Calculated properties

crystal  space group  method  atomic volume [Å^3/atom]
ZrNbZn6  No. 123  TPSS  15.4